DFT results

Compound, Space group, System, Functional, Remark, Result
Mn1 O16 Sn7 (010), Immm, -, r²SCAN, -, surface formation energy 1.22 J/m2
Cd4 S1 Se1 Te2, I4̄2m, magnesium interstitial (Mgᵢ), a hydrogen-like model (on r2SCAN+rVV10's band mass), a hydrogen-like estimate, donor energy level below the bottom of the conduction band 0.01 eV; ionisation energy of the defect's deepest level with respect to the closer band edge 0.06 eV